Calculated properties

## TaMn$_2$ in P6$_3$/mmc
PBEsol+DMFT at 600 K with a fixed double counting results
magnetic-ion contribution to the states at the poorer edge of the DMFT gap (0 if there is no gap or a wide band sets it): 0.00 %